[GFN1-xTB (tight binding)] MoW3S8 in Imm2, -3% biaxial strain in the (010) plane, other dimensions held: elastic strain energy = 23.50 meV atom⁻¹, average in-plane normal stress (+ tensile, − compressive) = -7.788 GPa
[CHGNet 0.3.0+D3(BJ) (machine-learned potential)] Ce2CdHgO6 in R32, +1.2% biaxial strain in the (11-20) plane: elastic strain energy = 1.272 meV atom⁻¹, average in-plane normal stress (+ tensile, − compressive) = 1.181 GPa
[PET-OMAD-S (machine-learned potential)] TiO2 in P3221, no. 154, +2.4% biaxial strain in the (0001) plane, other dimensions held: elastic strain energy = 10.79 meV atom⁻¹, average in-plane normal stress (+ tensile, − compressive) = 3.633 GPa
[SevenNet-0 (machine-learned potential)] CoAg in P-6m2, -2.4% uniaxial strain along [11-20]: elastic strain energy = 4.545 meV atom⁻¹, stress along the uniaxial loading direction (positive for tension) = -4.448 GPa
[SevenNet-l3i5 (machine-learned potential)] Cr2SiO4 in Fddd, no. 70, +3% uniaxial strain along [001], other dimensions held: elastic strain energy = 9.282 meV atom⁻¹, stress along the uniaxial loading direction (positive for tension) = 8.257 GPa
[DFT (LDA)] ordered PbS0.5Se0.5 in P4/mmm, no. 123, +2.4% biaxial strain in the (110) plane, other dimensions held: elastic strain energy = 14.41 meV atom⁻¹, average in-plane normal stress (+ tensile, − compressive) = 3.509 GPa
[PET-OMat-S (machine-learned potential)] Pb2CuWO6 in I4/m, +3% uniaxial strain along [001], other dimensions held: elastic strain energy = 4.436 meV atom⁻¹, stress along the uniaxial loading direction (positive for tension) = 3.402 GPa
[rigid-ion Morse (force field)] Ba3ZrSn2O9 in Cmmm, no. 65, -2.25% biaxial strain in the (001) plane: elastic strain energy = 16.47 meV atom⁻¹, average in-plane normal stress (+ tensile, − compressive) = -8.626 GPa
[MACE-MPA-0 (machine-learned potential)] Ti2CoNi3Si6 in Amm2, no. 38, +3% uniaxial strain along [001], other dimensions held (remark: doubtful: it relaxed to a cell whose proportions differ from the given one's by over 8%): elastic strain energy = 7.181 meV atom⁻¹, stress along the uniaxial loading direction (positive for tension) = 5.492 GPa
[PET-OMat-S (machine-learned potential)] ordered Hf0.25Zr0.5Ti0.25O2 in P2/m, no. 10, +1% biaxial strain in the (001) plane: elastic strain energy = 2.235 meV atom⁻¹, average in-plane normal stress (+ tensile, − compressive) = 2.885 GPa
[MACE-MPA-0 (machine-learned potential)] Ga2AlPAs2 in C2, no. 5, +1.5% biaxial strain in the (001) plane: elastic strain energy = 3.399 meV atom⁻¹, average in-plane normal stress (+ tensile, − compressive) = 1.567 GPa
[PET-OMat-S (machine-learned potential)] CoPd in P-6m2, no. 187, +2.4% uniaxial strain along [11-20], other dimensions held: elastic strain energy = 6.433 meV atom⁻¹, stress along the uniaxial loading direction (positive for tension) = 5.993 GPa
[PET-OMat-S (machine-learned potential)] NiCu3Al4 in Pmmm, no. 47, +3.6% uniaxial strain along [100]: elastic strain energy = 1.007 meV atom⁻¹, stress along the uniaxial loading direction (positive for tension) = 0.673 GPa
[PET-OMAD-S (machine-learned potential)] Li2CdSiO4 in C2/m, no. 12, -1.2% biaxial strain in the (001) plane: elastic strain energy = 2.039 meV atom⁻¹, average in-plane normal stress (+ tensile, − compressive) = -2.901 GPa
[MACE-MPA-0+D3(BJ) (machine-learned potential)] Li2TaNbO6 in C2, +2% uniaxial strain along [010], other dimensions held: elastic strain energy = 3.004 meV atom⁻¹, stress along the uniaxial loading direction (positive for tension) = 3.974 GPa
[DFT (PBE)] MoSi2-type OsAl2, +1.6% biaxial strain in the (001) plane, other dimensions held: elastic strain energy = 9.633 meV atom⁻¹, average in-plane normal stress (+ tensile, − compressive) = 6.640 GPa
[Tersoff (force field)] wurtzite ZnO, +1.8% shear strain between [1-100] and [0001]: elastic strain energy = 0.512 meV atom⁻¹, shear stress = 0.764 GPa
[PET-OMAD-S (machine-learned potential)] CaF2-type NiSi2, -2% uniaxial strain along [111]: elastic strain energy = 2.769 meV atom⁻¹, stress along the uniaxial loading direction (positive for tension) = -3.316 GPa
[DFT (LDA)] ordered Ga1.5Al0.5O3 in Cm, no. 8, +3% biaxial strain in the (001) plane: elastic strain energy = 18.99 meV atom⁻¹, average in-plane normal stress (+ tensile, − compressive) = 10.01 GPa
[SevenNet-l3i5+D3(BJ) (machine-learned potential)] ordered Sn0.25Ge0.25Si0.5O2 in Cmm2, no. 35, -3% uniaxial strain along [100], other dimensions held: elastic strain energy = 13.93 meV atom⁻¹, stress along the uniaxial loading direction (positive for tension) = -16.48 GPa
[EAM (force field)] AuCuPd in P2/m, no. 10, +3.6% shear strain between [100] and [010] (remark: doubtful: it relaxed to a cell whose proportions differ from the given one's by over 8%): elastic strain energy = 2.645 meV atom⁻¹, shear stress = 1.588 GPa
[PET-OMat-S (machine-learned potential)] RuCo4Si10 in I4/mmm, -2% biaxial strain in the (001) plane: elastic strain energy = 6.012 meV atom⁻¹, average in-plane normal stress (+ tensile, − compressive) = -3.189 GPa
[PET-MAD-S 1.6 (machine-learned potential)] alpha-ZnSO4, -3% biaxial strain in the (100) plane: elastic strain energy = 7.329 meV atom⁻¹, average in-plane normal stress (+ tensile, − compressive) = -3.575 GPa
[DFT (LDA)] ordered Sn0.5Ge0.5S in Cm, no. 8, +0.75% biaxial strain in the (001) plane: elastic strain energy = 0.430 meV atom⁻¹, average in-plane normal stress (+ tensile, − compressive) = 0.539 GPa
[CHGNet 0.3.0 (machine-learned potential)] NbWS4, sheet, +1% biaxial strain in its plane: elastic strain energy = 1.966 meV atom⁻¹, mean normal membrane stress (tension positive) = 0.979 N/m
[MACE-MPA-0 (machine-learned potential)] Ga2AlSb3 in I-4m2, no. 119, -3% biaxial strain in the (001) plane, other dimensions held: elastic strain energy = 20.30 meV atom⁻¹, average in-plane normal stress (+ tensile, − compressive) = -3.892 GPa
[DFT (PBE)] Cd3Ga2SnO8 in Cm, no. 8, +2% biaxial strain in the (100) plane, other dimensions held: elastic strain energy = 8.251 meV atom⁻¹, average in-plane normal stress (+ tensile, − compressive) = 4.998 GPa
[MACE-MPA-0 (machine-learned potential)] B20 MnSi, +2.4% uniaxial strain along [110], other dimensions held: elastic strain energy = 6.686 meV atom⁻¹, stress along the uniaxial loading direction (positive for tension) = 7.437 GPa
[DFT (LDA)] InTaS2Se2 in Pm, no. 6, +0.5% biaxial strain in the (100) plane: elastic strain energy = 0.233 meV atom⁻¹, average in-plane normal stress (+ tensile, − compressive) = 0.390 GPa
[DFT (LDA)] Sn3Ge4C in P3m1, no. 156, -0.75% biaxial strain in the (10-10) plane: elastic strain energy = 1.292 meV atom⁻¹, average in-plane normal stress (+ tensile, − compressive) = -1.199 GPa
[DFT (PBEsol)] Cu3In2AlO6 in C2/m, no. 12, +4.5% biaxial strain in the (010) plane, other dimensions held: elastic strain energy = 56.10 meV atom⁻¹, average in-plane normal stress (+ tensile, − compressive) = 15.07 GPa
[PET-MAD-S 1.6 (machine-learned potential)] C5Si7 in P3m1, no. 156, +5.4% shear strain between [1-100] and [0001]: elastic strain energy = 11.13 meV atom⁻¹, shear stress = 5.710 GPa